Task: estimate the DFT-PBEsol result for ordered NbAs$_{0.5}$P$_{0.5}$ (P$\bar{6}$m2).
Answer: formation energy -0.92 eV/atom

Q: What does DFT-PBEsol give for NbTiC$_{2}$ (R$\bar{3}$m)?
A: The formation energy is -0.81 eV/atom.

Task: estimate the PET-OMAD-S (machine-learned potential) result for Mo$_{2}$Nb (I4/mmm).
Answer: formation energy -0.10 eV/atom

Q: What does PET-OMAD-S (machine-learned potential) give for TiHf$_{2}$C$_{3}$ (Immm)?
A: The formation energy is -0.94 eV/atom.